Computed values

We ran PBEsol on wurtzite BeO in P6_3mc and found that its on-site force constant of Be along the softest direction is 16.0 eV/Å², its intermediate principal on-site spring constant k_mid of beryllium is 17.0 eV/Å² and its largest eigenvalue of the on-site force-constant matrix of Be is 17.0 eV/Å².